At the DFT (r2SCAN) level, Li2ZnS2 in P3m1 shows a calculated minimum direct band gap of 2.77 eV.

At the hybrid DFT (HSE06) level, BaSrZrO4 in I4mm shows a calculated minimum direct band gap of 4.85 eV and a calculated Eg (with SOC) of 4.69 eV.

According to hybrid DFT (HSE06), Zn3PI2Br in Pm has a calculated minimum direct band gap of 2.75 eV, a calculated Eg (with SOC) of 2.66 eV and a calculated lowest direct energy gap with spin–orbit effects of 2.66 eV.

At the DFT (r2SCAN) level, Hf2ON2 in P1 shows a calculated minimum direct band gap of 2.47 eV and a calculated Eg (with SOC) of 2.37 eV.

According to r2SCAN+rVV10, PtSO4 in Cc has a calculated minimum direct band gap of 2.27 eV and a calculated Eg (with SOC) of 1.92 eV.

At the hybrid DFT (HSE06) level, MgNbIrZn in F-43m shows a calculated minimum direct band gap of 1.00 eV, a calculated Eg (with SOC) of 0.39 eV and a calculated lowest direct energy gap with spin–orbit effects of 0.96 eV.

According to hybrid DFT (HSE06), Pb3GeBr6Cl2 in C2/m has a calculated minimum direct band gap of 3.02 eV, a calculated Eg (with SOC) of 2.36 eV and a calculated lowest direct energy gap with spin–orbit effects of 2.49 eV.

According to hybrid DFT (HSE06), Cs2NaAsO4 in P21/m has a calculated minimum direct band gap of 5.64 eV and a calculated Eg (with SOC) of 5.62 eV.

According to hybrid DFT (HSE06), ZrVO4 in Cmmm has a calculated minimum direct band gap of 2.82 eV.

According to hybrid DFT (HSE06), NaCeVO5 in C2/c has a calculated minimum direct band gap of 3.96 eV, a calculated Eg (with SOC) of 3.87 eV and a calculated lowest direct energy gap with spin–orbit effects of 3.87 eV.

At the DFT (r2SCAN) level, SrCuZnF6 in C2 shows a calculated minimum direct band gap of 1.43 eV.

At the hybrid DFT (HSE06) level, Tl3Re2OCl10 in I4/mmm shows a calculated minimum direct band gap of 1.25 eV.

At the hybrid DFT (HSE06) level, NaCuHfSeS2 in Cmcm shows a calculated minimum direct band gap of 1.24 eV, a calculated Eg (with SOC) of 1.22 eV and a calculated lowest direct energy gap with spin–orbit effects of 1.22 eV.

At the hybrid DFT (HSE06) level, C12H10O4S2 in P-1 shows a calculated minimum direct band gap of 2.82 eV and a calculated Eg (with SOC) of 2.78 eV.

According to r2SCAN+rVV10, BiIn3Te6 in P2_1/m has a calculated minimum direct band gap of 0.50 eV and a calculated Eg (with SOC) of 0.00 eV.

According to hybrid DFT (HSE06), double perovskite Ba2DyNbO6 (remark: 4f levels left out) has a calculated minimum direct band gap of 4.49 eV.

According to DFT (r2SCAN), BiPaO4 in I4_1/amd has a calculated minimum direct band gap of 2.67 eV and a calculated Eg (with SOC) of 2.30 eV.

According to r2SCAN+U+rVV10, TlBaMnCl5 in C2/c has a calculated minimum direct band gap of 4.67 eV and a calculated Eg (with SOC) of 4.31 eV.

According to hybrid DFT (HSE06), elpasolite Rb2NaGdF6 has a calculated minimum direct band gap of 8.35 eV.

According to hybrid DFT (HSE06), NaOsAsO6 in C2 has a calculated minimum direct band gap of 1.92 eV.

According to hybrid DFT (HSE06), NaLiThBr6 in P-31c has a calculated minimum direct band gap of 5.39 eV, a calculated Eg (with SOC) of 5.28 eV and a calculated lowest direct energy gap with spin–orbit effects of 5.32 eV.

According to hybrid DFT (HSE06), Cd3MnBr8 in R-3m has a calculated minimum direct band gap of 3.69 eV.

At the DFT (r2SCAN) level, YCoB2 in Pnma shows a calculated minimum direct band gap of 0.18 eV.

At the hybrid DFT (HSE06) level, K2MgCl4 in I4/mmm shows a calculated minimum direct band gap of 6.63 eV and a calculated Eg (with SOC) of 6.37 eV.